First-principles data

DD-RSH-CAM with spin-orbit coupling run on orthorhombic AgBrCsKTe [Cmc2₁] finished: calculated smallest vertical gap relative to the band gap Eg, both from DD-RSH-CAM = 0.00 eV
DFT-r2SCAN run on tetragonal CoNiPt₂ [P4/mmm] finished: cell volume per atom = 13 Å³ per atom
r2SCAN+rVV10 run on hexagonal LiNa₂Sb [P6₃/mmc] finished: ΔHf = -0.6 eV atom⁻¹
DFT-r2SCAN run on orthorhombic yttrium monoaluminate (YAlO₃) [Imma] finished: magnetic moment per atom = 0.0 μB/atom
r2SCAN+U run on orthorhombic CrFe₂La₃O₉ [I2₁2₁2₁] finished: largest atomic magnetic moment = 3.93 μB, saturation magnetization = 0.00 T, energy change from FM to the most stable non-FM ordering = -134 meV per magnetic atom
DFT-r2SCAN run on monoclinic Cu₆IrO₈ [P2/m] finished: magnetic moment per atom = 0.0 μB/atom
r2SCAN+rVV10 run on ZnTiN2 [P3m1], (01-12) surface finished: E_surf = 1.7 J/m^2
r2SCAN+rVV10 run on tetragonal As₃Cs₅O₁₀ [P4₁2₁2] finished: cell volume per atom = 20 Å³ per atom
DFT-r2SCAN run on rhombohedral AgAtMg₂₆Se₂₆ [R3m], (112̄0) face finished: E_surf = 0.5 J/m^2
r2SCAN+rVV10 run on rhombohedral Na₂O₄Sr₃ [R3̄m] finished: cell volume per atom = 16 Å³ per atom
DFT-r2SCAN run on Ga4As2O9 [Cccm], (001) surface finished: E_surf = 0.9 J/m^2
r2SCAN+rVV10 run on trigonal NiPdSb₂ [P3̄m1] finished: ΔHf = -0.3 eV atom⁻¹
RPA, on RPBE's structures run on trigonal NiPt₂Si₆ [P3̄m1], (0001) face, sites: 2 finished: E_ads(H) from the RPA = -0.33 eV, E_ads^RPA(CO) = 0.12 eV, RPA adsorption energy of H relative to that of CO = -0.45 eV
DFT-r2SCAN run on V2Re [I4/mmm], (102) surface finished: work function Φ = 4.4 eV
r2SCANh run on YMoO3 [Pnma] finished: cell volume per atom = 12 Å³ per atom
DFT-r2SCAN run on monoclinic SnTe₃ [P2₁], (001) face finished: E_surf = 0.1 J/m^2